| compound | symmetry | theory | mean energy of a set of vacancies [eV] |
|---|---|---|---|
| L12 TiRh3 | - | DFT (r2SCAN) | 2.50 |
| Hf1 Mn6 Si6 | P6/mmm, hexagonal | DFT (r2SCAN) | 2.28 |
| PuMnGe | P63/mmc | DFT (r2SCAN) | 1.26 |
| Sc3PtCu2 | P-3m1 | DFT (r2SCAN) | 0.96 |
| Al6 Pd5 | Immm, orthorhombic | DFT (r2SCAN) | 0.80 |
| β1-Mg3In | - | DFT (r2SCAN) | 0.69 |
| Ge1 Ni1 Y1 | Pnma, orthorhombic | DFT (r2SCAN) | 1.90 |
| Fe7 Ni5 | Cmmm, orthorhombic | DFT (r2SCAN) | 1.57 |